tetragonal Ba2RuNbO6 (barium ruthenium niobium oxide) (P4/mmm), (110) in-plane biaxial strain of +2.4% | GGA-PBE | out-of-plane strain ε⊥ for the (110) orientation: -1.581 %
tetragonal ordered Hf0.5Ti0.5O2 (P-421m), (110) in-plane biaxial strain of -0.8% | GGA-PBE | out-of-plane strain ε⊥ for the (110) orientation: 0.289 %
ScNbSn4 (I422), -0.75% biaxial strain in the (110) plane | GGA-PBEsol | out-of-plane strain ε⊥ for the (110) orientation: 0.491 %
tetragonal Ba2HfZrO6 (barium hafnium zirconium oxide) (P4/mmm), (110) in-plane biaxial strain of -1.6% | GGA-PBEsol | out-of-plane strain ε⊥ for the (110) orientation: 1.107 %
rutile O2Ti, (110) in-plane biaxial strain of -1.5% | LDA | out-of-plane strain ε⊥ for the (110) orientation: 0.571 %
KLaSn2O6 (P4/mmm), +0.5% biaxial strain in the (110) plane | LDA | out-of-plane strain ε⊥ for the (110) orientation: -0.383 %
tetragonal Sr3HfTiO7 (strontium hafnium titanium oxide) (I4mm), (110) in-plane biaxial strain of -2% | r²SCAN | out-of-plane strain ε⊥ for the (110) orientation: 1.402 %
tetragonal SbSmTe (P4/nmm), (110) in-plane biaxial strain of +1% | GGA-PBE | out-of-plane strain ε⊥ for the (110) orientation: -0.289 %
YTaAg3Ga3 (P-4m2), +0.5% biaxial strain in the (110) plane | r²SCAN | out-of-plane strain ε⊥ for the (110) orientation: -0.475 %
CaC2-type BaO2, (110) in-plane biaxial strain of +1% | GGA-PBE | out-of-plane strain ε⊥ for the (110) orientation: -0.625 %
tetragonal intermetallic FePt2Ni9 (P4/mmm), (110) in-plane biaxial strain of +1% | GGA-PBEsol | out-of-plane strain ε⊥ for the (110) orientation: -0.709 %
tetragonal ordered Hf0.5Zr0.5O2 (P-4m2), (110) in-plane biaxial strain of +0.5% | GGA-PBE | out-of-plane strain ε⊥ for the (110) orientation: -0.198 %
Mn2GaAlGe2 (P4mm), -2.4% biaxial strain in the (110) plane | GGA-PBEsol | out-of-plane strain ε⊥ for the (110) orientation: 2.136 %
tetragonal Rb3Ca2Cl7 (rubidium calcium chloride) (I4/mmm), (110) in-plane biaxial strain of -1% | GGA-PBEsol | out-of-plane strain ε⊥ for the (110) orientation: 0.899 %
tetragonal Sr2MnCoO6 (strontium manganese cobalt oxide) (P4/mmm), (110) in-plane biaxial strain of -1.5% | GGA-PBE | out-of-plane strain ε⊥ for the (110) orientation: 0.975 %
tetragonal ordered W0.5Mo0.5O3 (P4/nmm), (110) in-plane biaxial strain of +1% | GGA-PBEsol | out-of-plane strain ε⊥ for the (110) orientation: -0.147 %